DFT results

P replacing one Si atom near the interface of the HfO2/Si(001) stack after H addition, 8.5 Å into the Si from interface 1, the upper (001) face of Si against HfO2
functional: HSE06 hybrid DFT
remark: one site in one model; the passivant doesn't stay bonded at the defect; not checked against measurements
E_b (positive if bound) vs. H_i at a depth of 7.9 Å in Si, at E_F = E_v(Si): -0.41 eV
binding energy relative to interstitial H at a depth of 7.9 Å in the Si (positive if bound) with the Fermi level at Si midgap: 0.20 eV
E_bind w.r.t. interstitial H lying 7.9 Å into the Si (ε_F = E_CBM of Si, positive if exothermic): 0.69 eV